Calculated properties

LiZnPO4 [I-4], +1% uniaxial strain along [100], other dimensions held
functional: hybrid DFT (HSE06)
theoretical electronic band gap: 6.2 eV

MnCd2I5Cl [No. 8], -1.5% uniaxial deformation along [100]
functional: r²SCAN+rVV10
lowest zone-center optical phonon frequency (negative if imaginary): 38.29 1/cm

YLuAl2 [P4/mmm]
functional: DFT (LDA)
theoretical electronic band gap: 0.0 eV

2H-WSe2 [P63/mmc], +1.5% biaxial strain in the (0001) plane
functional: r²SCANh
theoretical electronic band gap: 1.5 eV
measured: unstrained WSe2 (2H, P63/mmc): band gap = 1.2 eV (bulk, indirect)

AuNi [No. 129], pressure: 8 GPa
functional: HSEsol
remark: doubtful: the run may have ended in a false, metastable or unconverged electronic or spin state; without LO-TO splitting
ω_max(Γ): 324 1/cm

Zn2Cd2Se3Te [No. 160]
functional: DFT (PBEsol)
B0: 54 GPa

FeIr2Cd3 [P4/mmm]
functional: hybrid DFT (HSE06)
remark: not the ground state
volume per atom: 17 Å³/atom

Al2InN3 [No. 44], +0.5% (010) biaxial strain
functional: GAM
E(ε) − E(0): 0.561 meV atom⁻¹
mean in-plane stress σ∥ (positive = tensile): 1.708 GPa

Ni2Si [No. 225], constrained to the Ir2Si lattice
functional: DFT (r2SCAN)
near-Fermi-level density of states (DOS, window half-width ≈ 0.2 eV): 0.565 states/eV per atom
average Fermi velocity: 5.183 10⁵ m/s
spin polarisation near the Fermi level: 25.56 %
maximum local spin moment: 0.208 μB
free-carrier plasma energy averaged over all directions: 5.937 eV
product of resistivity and electron mean free path, averaged over directions: 9.406 10⁻¹⁶ Ω m²
measured: unstrained Ni2Si (Pnma): plasma energy = 2.4 eV (optical)

In2CaO4 [No. 11]
functional: LMBJ
CBM effective mass: 0.47 mₑ

ZnAgCa4 [No. 123]
functional: DFT (r2SCAN)
heat of formation: -0.2 eV/atom

BeZn3Cd2S4Se2 [P1]
functional: hybrid DFT (HSE06)
B0: 68 GPa